DFT results

| formula | symmetry | case | functional | remark | substitutional energy [eV] |
|---|---|---|---|---|---|
| In2AlAs3 | P1 | Ga_In defect (site 1 of 4), on 1 of 12 sublattice sites | r2SCAN+D3(BJ) | doubtful: it includes the strain energy of another functional's geometry | -0.16 |